DFT results

r²SCAN+D4 gives hexagonal Sn3Y5 (P6_3/mcm) a magnetic moment of 0.03 μB/atom.
revPBE+D3 predicts that tetragonal Fe2Ge3 (P-4c2) has a volume of 13.2 Å³/atom.